Computed values

r2SCAN+rVV10 predicts that monoclinic Bi₃Sb₂ (Cm) has an electrons per atom (filled shells, Bi 6s) of 1.9, a band centre from the Fermi level (filled shells, Bi 6s) of -11.01 eV, an electrons per atom (filled shells, Bi 6p) of 3.0, a band centre from the Fermi level (filled shells, Bi 6p) of -2.98 eV, an electrons per atom (filled shells, Sb 5s) of 1.8 and a band centre from the Fermi level (filled shells, Sb 5s) of -9.13 eV. r²SCAN predicts that tetragonal Nb₄VGe₃ (I4/mcm) has an elastic constant (C11) of 349 GPa, an elastic constant (C12) of 123 GPa, an elastic constant (C13) of 94.1 GPa, an elastic constant (C33) of 342 GPa, an elastic constant (C44) of 87.5 GPa and an elastic constant (C66) of 126 GPa. HSE06 predicts that K4MnBr6 (R-3c) has a sizes of the largest moments within atomic spheres (Mn) of 4.58 μB. r²SCAN predicts that Ga3Al4 (Immm) has a plasma frequency of 11.46 eV, a rms Fermi velocity of 15.0 ×10⁵ m/s, a resistivity times mean free path of 5.88 ×10⁻¹⁶ Ω m², a lowest plasma frequency of 11.35 eV, a highest plasma frequency of 11.52 eV and a resistivity times mean free path along best axis of 5.72 ×10⁻¹⁶ Ω m². r²SCAN gives tetragonal Fe₅Si₃ (I4/mcm) an electrons per atom (filled shells, Fe 3d) of 6.9, a band centre from the Fermi level (filled shells, Fe 3d) of -2.65 eV, an electrons per atom (filled shells, Si 3p) of 3.1 and a band centre from the Fermi level (filled shells, Si 3p) of -4.80 eV. HSE06 gives PbNb5Se8 (C2/m) a sizes of the largest moments within atomic spheres (Nb) of 0.13 μB. r²SCAN gives monoclinic NbV₅Ga₆ (P2/m) a states at the Fermi level of 0.51 per eV per atom. r²SCAN predicts that orthorhombic Zr₆O₁₁ (Pmm2) has a bulk over shear modulus of 2.99, a longitudinal sound speed of 6.49 km/s, a transverse sound speed of 3.12 km/s, a mean sound speed of 3.51 km/s, a Debye temperature of 458 K and a minimum lattice thermal conductivity of 1.4 W/(m K). r²SCAN predicts that hexagonal Sc₃SbN₂ (P6₃/mmc) has a wavelength (dip in reflectance) of 410 nm and a reflectance (dip in reflectance) of 24 %. r2SCAN+rVV10 predicts that monoclinic RbCdScS₃ (P2₁/m) has an electron density of states mass of 2.3 m_e, an effective density of conduction states at 300 K of 9e+19 per cm³, a distance to the next conduction band of 0.24 eV, a hole mass of 1.3 m_e, a hole density of states mass of 2.1 m_e and an effective density of valence states at 300 K of 7.4e+19 per cm³. r2SCAN+rVV10 predicts that BaAtCl (Pnma) has an electrons per atom (filled shells, Ba 5p) of 6.0, a band centre from the valence band top (filled shells, Ba 5p) of -12.05 eV, an electrons per atom (filled shells, At 6p) of 5.7, a band centre from the valence band top (filled shells, At 6p) of -1.03 eV, an electrons per atom (filled shells, Cl 3p) of 5.8 and a band centre from the valence band top (filled shells, Cl 3p) of -2.57 eV. r²SCAN predicts that Au2PdAl (Fmmm) has an elastic constant (C11) of 190 GPa, an elastic constant (C12) of 135 GPa, an elastic constant (C13) of 127 GPa, an elastic constant (C22) of 193 GPa, an elastic constant (C23) of 116 GPa and an elastic constant (C33) of 219 GPa. r²SCAN gives Hf3Cu2Al3 (Cmcm) a nearest neighbours (Cu–Al) of 2.39 Å and a nearest neighbours (Hf–Al) of 2.79 Å. r2SCAN+rVV10 gives hexagonal Sn₂TaNbTe₄ (P6̄m2) a resistivity times mean free path along worst axis of 63.3 ×10⁻¹⁶ Ω m². r2SCAN+rVV10 gives monoclinic C₁₂H₁₈N₄ (P2₁/c) an electron mass (at 2° from a) of 2.9 m_e and an electron mass (along b) of 4.7 m_e. r²SCAN predicts that tetragonal YIrInGa₄ (P4/mmm) has a nearest neighbours (Ir–Ga) of 2.56 Å, a nearest neighbours (In–Ga) of 3.05 Å and a nearest neighbours (Y–Ga) of 3.05 Å.